r²SCAN with HSE06 band edges predicts that a Cl-on-O substitution (ClO) in rhombohedral Li₇TaO₆ [R3, rhombohedral] (Wyckoff site 9b, x = 0.06, y = 0.35, z = 0.93) has a transition level above valence band (+1/0) of 5.20 eV and a transition level below conduction band (+1/0) of 0.89 eV.

r²SCAN with HSE06 band edges predicts that a S vacancy defect (VS) in 8H-zinc sulphide [P6₃mc, hexagonal] (2b site (1/3, 2/3, 0.47)) (remark: further charges may be stable) has a transition level above valence band (+2/0) of 1.61 eV, a transition level below conduction band (+2/0) of 1.78 eV, a transition level above valence band (0/-2) of 2.93 eV and a transition level below conduction band (0/-2) of 0.45 eV.

r²SCAN+rVV10 with HSE06 band edges gives a N-on-Se substitution (NSe) in orthorhombic Ba₂OSe [Pmn2₁, orthorhombic] a transition level above valence band (+1/0) of 0.60 eV, a transition level below conduction band (+1/0) of 2.30 eV, a transition level above valence band (0/-1) of 1.52 eV and a transition level below conduction band (0/-1) of 1.38 eV.

r²SCAN+rVV10 with HSE06 band edges gives a Eu-on-Al substitution (EuAl) in cubic aluminum antimonide [F-43m, cubic] a transition level above valence band (+1/0) of 0.52 eV, a transition level below conduction band (+1/0) of 1.24 eV, a transition level above valence band (0/-1) of 0.68 eV and a transition level below conduction band (0/-1) of 1.08 eV.

r²SCAN+rVV10 with HSE06 band edges gives a F-on-Te substitution (FTe) in 2H-tungsten telluride a transition level above valence band (+1/0) of 0.71 eV and a transition level below conduction band (+1/0) of 0.53 eV.

r²SCAN with HSE06 band edges gives Ir on Ag's site in AgIr(SO4)2 [C2/m] (remark: further charges may be stable) a transition level above valence band (+2/+1) of 0.28 eV, a transition level below conduction band (+2/+1) of 3.35 eV, a transition level above valence band (+1/0) of 1.70 eV and a transition level below conduction band (+1/0) of 1.93 eV.

DFT-HSE06 gives a La-on-Sr substitution (LaSr) in orthorhombic Sr₂MgBiSb [Cmc2₁, orthorhombic] (site at 0 0.03 0, multiplicity 4, Wyckoff letter a) a transition level above valence band (+1/0) of 1.16 eV and a transition level below conduction band (+1/0) of 0.02 eV.

DD-RSH-CAM predicts that a Li-on-Mg substitution (LiMg) in monoclinic Mg₆Se₅S [C2/m, monoclinic] (crystallographic position 8j, x/a = 0.24, y/b = 0.34, z/c = 0.75) (remark: further charges may be stable) has a transition level above valence band (0/-1) of 0.14 eV and a transition level below conduction band (0/-1) of 3.10 eV.